DFT results

At the r2SCAN level, Tm4Pt3 in R-3 shows a mass density of 13.55 g cm⁻³, a formation energy with respect to competing phases of 22 meV per atom and a DOS at E<sub>F</sub> of 0.51 per eV per atom. According to r2SCAN, CuAl<sub>2</sub>S<sub>4</sub> in No. 227 has a mass density of 3.36 g cm⁻³, a formation energy with respect to competing phases of 47 meV per atom, an E<sub>coh</sub> per atom of 4.23 eV per atom and a DOS at E<sub>F</sub> of 0.53 per eV per atom.